| Compound | Space group | Case | Theory | Remark | Result | lab value |
|---|---|---|---|---|---|---|
| GaAlP2 | P3m1 | - | WC | - | hole conductivity effective mass (directional harmonic mean) 0.285 m_e | - |
| MoN2O2Ti | C2/m | - | DFT-PBEsol | doubtful | hole conductivity effective mass (directional harmonic mean) 1.783 m_e | - |
| BeZn2S2Te | Imm2 | - | r2SCAN+D3(BJ) | - | hole conductivity effective mass (directional harmonic mean) 0.479 m_e | - |
| Li8O6Sn | R-3 | at a pressure of 9 GPa | WC | doubtful | hole conductivity effective mass (directional harmonic mean) 1.361 m_e | - |
| Ag2BaGeS4 | I-42m | - | DFT-PBE | - | hole conductivity effective mass (directional harmonic mean) 0.559 m_e | - |
| Ca2In2O5 | Ima2 | biaxially strained by +1% in the (001) plane | PBE+D3 | doubtful: the differences between the cells may be largely numerical noise or rounding | hole conductivity effective mass (directional harmonic mean) 0.904 m_e | - |
| AgCl6Cs2In double perovskite | Fm-3m | - | DFT-PBEsol | doubtful | hole conductivity effective mass (directional harmonic mean) 0.615 m_e | - |
| ordered Ge0.25Si0.75 | P3m1 | at a pressure of 1 GPa | TPSS | - | hole conductivity effective mass (directional harmonic mean) 0.216 m_e | - |
| GeO2 | C2/c | biaxially strained by -0.5% in the (001) plane | DFT-PBEsol | doubtful | hole conductivity effective mass (directional harmonic mean) 5.411 m_e | - |
| AlB4N5 | R3m | - | r2SCAN+rVV10 | - | hole conductivity effective mass (directional harmonic mean) 0.929 m_e | - |
| beta-NaFeO2-type InLiSe2 | - | biaxially strained by -1% in the (010) plane | PBEsol+D3 | - | hole conductivity effective mass (directional harmonic mean) 0.473 m_e | - |
| O6PbSc2Zr | Pmn21 | +4.5% axial strain in the [100] direction | DFT-PBE | - | hole conductivity effective mass (directional harmonic mean) 2.362 m_e; E_strain 10.73 meV/atom; uniaxial stress (+ tensile, − compressive) 5.923 GPa | - |
| Ba2O9Sn3Sr | Cmmm | - | RPBE | doubtful | hole conductivity effective mass (directional harmonic mean) 1.017 m_e | - |
| Pb3S2Se | P-3m1 | - | DFT-PBE | doubtful | hole conductivity effective mass (directional harmonic mean) 0.131 m_e | - |
| AsGa | - | lattice fixed to that of GaP | PBEsol+D3(BJ) | - | hole conductivity effective mass (directional harmonic mean) 0.134 m_e | unstrained AsGa (F-43m): hole mass = 0.5 m_e (averaged) |
| CdHfSi2O7 | C2 | -1.6% biaxial strain in the (100) plane | DFT-PBEsol | - | hole conductivity effective mass (directional harmonic mean) 1.880 m_e; E_strain 4.366 meV/atom; average in-plane stress (σxx + σyy)/2 (tensile > 0) -3.360 GPa | - |